{"compound": "VCoRhGe", "space_group": "I-4m2", "method": "r2SCAN", "unscreened Drude plasma frequency ħω_p [eV]": 3.00, "smallest principal value of unscreened ħω_p [eV]": 2.76, "energy of the lowest plasmon mode [eV]": 17.30, "solar absorptance of an opaque sample [%]": 42, "luminous transmittance of a 10 nm thick film [%]": 12, "hyperbolic bandwidth [eV]": 0.00}